Computed values

Task: estimate the r2SCAN+rVV10 result for Sc3As2Se [Immm] (remark: 98% if the elements aren't told apart).
Answer: dominant facet family's share of the equilibrium crystal shape (ECS) area 64 %

Q: What does DFT (r2SCAN) give for Co7Ni5 [Pmm2] (remark: 59% if the elements aren't told apart)?
A: The dominant facet family's share of the equilibrium crystal shape (ECS) area is 33 %.